baddeleyite-type HfO2, V_O, O site with Hf coordination number 3 and average bond distance 2.08 Å, supercell moment 1 μB for charge +1, 0 μB for charge 0, metastable atomic arrangement for charge 0 by HISS (remark: the host also self-traps holes; such values missed their lab check) -> vertical emission energy for recombination of a valence band hole with the defect in charge state 0 3.62 eV, vertical excitation energy from the VBM to the defect level, initial charge state +1 5.83 eV